B substituting for Si at the Σ3 (112)[1-10] symmetric tilt grain boundary in diamond-cubic Si, substituting for Si 3.4 Å from the boundary plane, charge 0, one solute atom per 1.45 nm² by r2SCAN (remark: not checked against measurements; its zero is rough, as the thin grains aren't like the bulk; a carrier is delocalized, so it depends on the cell's size) => segregation energy from substitutional solution in bulk silicon (negative when the solute is bound) 0.02 eV